DFT results

We ran RPA@PBEsol//r²SCAN+rVV10 on acetic acid adsorbed on bare β-Si3N4(0001) (coverage 0.67 per nm², intact) (remark: not checked against measurements; the surface is metastable, as it has a lower form; at best metastable, as a reacted form is lower in r2SCAN+rVV10) and found that its E_ads (negative for stable adsorption) is -2.60 eV.
When adsorbed cyclo[CH2CHCHCHCH2CHCHCH] on the Si-terminated PtSi(011) surface (axes b < a < c) is calculated with rev-vdW-DF2, the shortest interfacial C–Si bond, adsorbate C to surface Si is 1.93 Å and the longest C-C bond length in the adsorbate is 1.55 Å.